Calculations on orthorhombic IrPtGe2 (Pmn2_1) with rev-vdW-DF2 yield an average DOS within approximately ±0.2 eV of the Fermi level of 0.152 states/eV per atom.
With r2SCAN, we obtain for monoclinic Cu3Al4 (C2/m) (on the lattice of Ni3Al4) an average DOS within approximately ±0.2 eV of the Fermi level of 0.323 states/eV per atom.